DFT results

HSE06+D3 run on In5Ga3Se7S (#156) finished: computed smallest direct gap = 1.317 eV